compound, symmetry, case, theory, remark, result, expt.
LuScCu2Si2, P-6m2, -, r²SCAN, doubtful: it includes the strain energy of another functional's geometry, E_form -0.67 eV atom⁻¹, -
La3Hg2Sn4, C2/m, -, optB88-vdW, -, electronic density of states near the Fermi level (within about 0.2 eV) 0.386 states/eV per atom, -
Cs5KAs2, P-6m2, -, SevenNet-0 (machine-learned potential), -, lowest Γ-point phonon frequency excluding acoustic modes (imaginary reported as negative) 25.37 cm⁻¹, -
Ba2MnZnO2SeS, P3m1, -, HSE06, -, calculated density 4.887 g/cm3; mean NN distance 2.231 Å; length of lattice vector a 4.157 Å; lattice constant c 24.43 Å; Ba-site bond length averaged over the 3 nearest neighbours 2.540 Å, -
MnCo2Ni, I-4m2, -, PET-OMat-S (machine-learned potential), -, lowest Γ-point phonon frequency excluding acoustic modes (imaginary reported as negative) 220.3 cm⁻¹, -
Hf6PtSn, P-3, -, r²SCAN, -, mean atomic volume 20.4 Å3/atom, -
NaLi3Au4Br8, R-3m, (0001) in-plane biaxial strain of +2.4%, LDA, -, calculated lowest direct bandgap 2.551 eV, -
AgAuZnSiS4, I-4, +2% biaxial strain in the (001) plane, PBEsol, -, mean atomic volume 20.4 Å3/atom, -
calcium orthovanadate, C2, -, PBEsol, -, E_form -2.84 eV atom⁻¹, Ca3V2O8 (R3c): formation enthalpy = -3782.5 kJ/mol (298 K)
MgLa2ZrO6, R-3, (0001) in-plane biaxial strain of +1%, HSE06, -, mean atomic volume 13.3 Å3/atom, -
Ti2RuCoSb2, R3m, in the Ti2FeCoSb2 lattice, HSE06, -, electronic density of states near the Fermi level (within about 0.2 eV) 0.558 states/eV per atom, -
β-BBO, -, uniaxially strained by -2% along [0001], PBEsol, -, static dielectric constant 8.0, "unstrained BaB2O4 (R3c): static permittivity = 6.7 (single crystal, in the basal plane, low frequency)"
MgAg2F12, P-4m2, -, r2SCAN+D3(BJ), -, mean atomic volume 14.4 Å3/atom, -
Na2LiPSe4, I-4, -, WC, -, E_form -0.74 eV atom⁻¹, -
SrMnWO6, P312, -, PBEsol, -, net magnetic moment μ 0.33 μB/atom, -
AgSbF4, P4/mmm, -, HSE06+BSE, -, binding energy Eb of the lowest-energy direct exciton 0.929 eV, -